First-principles data

r2SCAN+rVV10 run on isolated Ru adatom at the A-type step (square microfacet) of Ru(0001), with every third edge site occupied by Ge (remark: this method missed its lab check on barriers; functionals disagree on its spin; the slab's magnetism may be an artefact; the added element's arrangement is assumed) finished: ES barrier for descent by exchange, E_saddle(step) − E_saddle(terrace) = 0.231 eV